TiVRuSn (space group F-43m) | r²SCAN+D3(BJ) | formation energy from the elements: -0.52 eV/atom